DFT results

[HSEsol+SOC] YSc2S3 (10-10) surface in P-3m1, 6.4 Å thick film: vacuum work function = 3.79 eV
[r²SCAN+rVV10] Na3CrO4 in I-42m, (100) surface, 12.5 Å film: vacuum work function = 3.32 eV
[r2SCAN] LaIrGe2Si (100) surface in I4mm, 8.8 Å thick film: vacuum work function = 4.21 eV
[vdW-DF-C09] La6C2N (010) surface in C2/m, 5.5 Å thick film: vacuum work function = 1.73 eV